First-principles data

Within PBE, orthorhombic TiPd₂Ag (space group Pmmn, no. 59) is found to have a softest optical mode frequency at q = 0 (negative if unstable) of 91.87 cm⁻¹.
Within SCAN, the neutral Si self-interstitial (Siᵢ) in trigonal Ge₂SiC (space group P3m1, no. 156) (36-atom supercell) is found to have a density of states N(E) averaged over approximately EF ± 0.4 eV of 0.180 states/eV per atom.
Within MACE-MPA-0 (machine-learned potential), monoclinic GaAl₂ (space group C2/c, no. 15) is found to have an average volume per atom of 16.9 Å³/atom.
Zn at the Ag position (ZnAg) in orthorhombic Ag₂Ta₂S₃Te₃ (space group Amm2, no. 38) (site fraction 1/6) was studied in PBE, where its ΔE_sub equals 0.04 eV.
Y3ScHfZrO10 (space group Cm) was studied in PBE, where its directionally averaged hole effective mass (harmonic mean) equals 1.771 m0 and its formation energy referenced to the Amm2 phases of Y₄HfZrO₁₀ and Sc₄HfZrO₁₀ equals 13.69 meV/atom.
Within PBEsol, tetragonal In₂GaSn₃ (space group I4̄m2, no. 119) is found to have a calculated band gap of 0.00 eV.
Within PBE, tetragonal Na₄Li₂MnBrCl₇ (space group P4₂/mmc, no. 131) (middle dopant pair) is found to have a net μ_spin per cell of 10 Bohr magnetons, a largest atomic spin magnetic moment of 4.378 Bohr magnetons and an energy change ΔE on forming the pair from isolated defects of -0.008 eV.
Cd at the Al position (CdAl) (site 1 of 4) in monoclinic Al₇PAs₆ (space group Cm, no. 8) (site fraction 1/14) was studied in PBE+D3, where its calculated widest DOS gap near the Fermi level EF equals 1.441 eV and its calculated occupied-unoccupied gap equals 0.000 eV.
Within vdW-DF-cx, a sheet of AlCl3 (space group C2/m) (2 layers) is found to have an ionization potential (IP) of 7.73 eV.
Within HSEsol, trigonal PbZnSSe (space group P3m1, no. 156) is found to have a calculated widest DOS gap near the Fermi level EF of 0.679 eV and a calculated occupied-unoccupied gap of 0.679 eV.
A 2D slab of orthorhombic RuFeCTe (space group Pmn2₁, no. 31) (1-layer) was studied in PBE+D3(BJ), where its E_vac − EF equals 4.16 eV.
cubic ordered In₀.₂₅Ga₀.₇₅Sb (space group P4̄3m, no. 215) was studied in PBE, where its average volume per atom equals 31.9 Å³/atom.
Within PBE+rVV10L, orthorhombic ScTaGa₂As₂ (space group F222, no. 22) (remark: doubtful: it includes the strain energy of another functional's geometry) is found to have a ΔEf of -0.42 eV atom⁻¹.
Within PBEsol, a sheet of BiSbSe3 (under +1.5% of biaxial strain in its plane) is found to have an electron affinity of 5.30 eV.
A sheet of orthorhombic Sb2Se3 (space group Pnma) (2 layers) was studied in TPSS, where its directionally averaged hole effective mass (harmonic mean) equals 0.666 m0.
Within r2SCAN, a 2D slab of TaMoTe₂Se₂ is found to have a mixing enthalpy ΔH_mix with respect to TaMoTe₄ and TaMoSe₄ in the same 2D structure of 5.524 meV/atom.
the tetragonal Al₃PAs₂ (100) surface (space group I4̄m2, no. 119) (8.0 Å slab) was studied in HSE06@PBE, where its ionization potential (IP) equals 5.88 eV.
Within PBE, a neutral vacancy on the Hf sublattice (VHf) in tetragonal HfO₂ (space group P4₂/nmc, no. 137) (24-atom supercell) is found to have an average outward displacement of the defect's nearest neighbors of 0.122 Å and a maximum change in position of a host atom of 0.190 Å.
Neutral N at an interstitial site (Nᵢ) in trigonal SrGe₂ (27-atom supercell) was studied in r2SCAN (remark: doubtful), where its net μ_spin per cell equals 0.329 Bohr magnetons and its largest atomic spin magnetic moment equals 0.077 Bohr magnetons.
The (100) surface of GeSiO4 (space group Cmmm) (9.1 Å film) was studied in r2SCAN, where its calculated band gap equals 3.32 eV.
Within r2SCAN, orthorhombic ZrNb₂N₃ (space group Amm2, no. 38) is found to have a calculated band gap of 0.00 eV.
Within PBE+D3(BJ), Se at the P position (SeP) in trigonal Ga₃PAs₂ (space group P3m1, no. 156) (site fraction 1/4) (remark: doubtful: it includes the strain energy of another functional's geometry) is found to have a ΔE_sub of 0.42 eV.
A neutral O interstitial in ScTaInC (space group P-6m2) (32-atom cell, from the pure elements) was studied in MACE-MPA-0 (machine-learned potential), where its formation energy equals -4.13 eV.
Within PBE, the orthorhombic ordered NiGe₀.₅Si₀.₅ (010) surface (space group Pmc2₁, no. 26) (16.9 Å slab) (remark: doubtful: it includes the strain energy of another functional's geometry) is found to have a surface energy of 1.92 J/m2.